HISS gives monoclinic InGa2Al2P5 (Cm) (remark: doubtful) an average electron effective mass of 0.34 m_e.
r²SCAN+D3(BJ) predicts that monoclinic Ta2WS5Se (Cm) has a ΔH_f of -1.12 eV/atom.
PBEsol predicts that the (10-10) surface of trigonal NiCu2Zn3 (P-3m1) (7.1 Å thick) has a surface energy per unit area of 1.55 J/m².
r2SCAN predicts that cubic TaSi3Ge4 (P-43m) has a mean atomic volume of 22.6 A^3/atom.
r2SCAN gives orthorhombic Co2IrCu3Al3 (Fmm2) a ΔH_f of -0.26 eV/atom.
vdW-DF2 predicts that the (100) surface of orthorhombic Ti2Pd3 (Cmcm) (7.0 Å thick) has a N(E) within ~0.2 eV of E_F of 1.367 states/eV per atom.
PET-MAD-S 1.6 (machine-learned potential) predicts that a neutral tellurium vacancy defect (next to 3 Hf) in a sheet of Hf2NbTe6 (27-site supercell, all Δμ = 0 relative to the elemental phases) has an E_f of 2.34 eV.
HSE06 gives Si substituting for As (next to 1 Al and 3 Ga) in Ga2Al2N3As (P1) (1 in 4) a N(E) within ~0.4 eV of E_F of 0.036 states/eV per atom.
PBEsol+D3(BJ) gives the (001) surface of MgB2C2 (Pnnm) (8.3 Å film) (remark: doubtful: it includes the strain energy of another functional's geometry) a surface energy per unit area of 3.05 J/m².
r2SCAN gives tetragonal KReClF5 (I4mm) a mean atomic volume of 24.9 A^3/atom.
r²SCAN+SOC gives a gold atom occupying a zinc lattice site in tetragonal Pt9CuZn2 (P4/mmm) (dopant: Au, 12.5%) a N(E) within ~0.4 eV of E_F of 0.759 states/eV per atom.
HSE06 gives a mercury atom occupying a gallium lattice site (site 2 of 4) in monoclinic CdGa4P4S (Cm) (on 1 of 12 sublattice sites) a calculated maximum bandgap in the neighbourhood of the Fermi energy of 1.716 eV and a calculated gap between the highest occupied and lowest unoccupied levels of 0.000 eV.
PBEsol predicts that tetragonal WRuNi2 (I4/mmm) (remark: without LO-TO splitting) has a highest-frequency Γ mode without LO–TO splitting of 245 cm^-1.
PBEsol predicts that the (100) surface of tetragonal CeCu2Si2 (I4/mmm) (6.0 Å thick) has a N(E) within ~0.2 eV of E_F of 2.342 states/eV per atom.
PBEsol gives the (010) surface of monoclinic In2Te (C2/m) (10.9 Å thick) a N(E) within ~0.2 eV of E_F of 0.352 states/eV per atom.
PBEsol gives Er substituting for Ti in Ti2InN (P63/mmc) (1 in 16) a N(E) within ~0.4 eV of E_F of 0.672 states/eV per atom, a spin polarization near the Fermi level of -23.11 %, a net spin magnetisation per cell of 2.304 μB and a largest local spin magnetic moment μ_spin of 2.515 μB.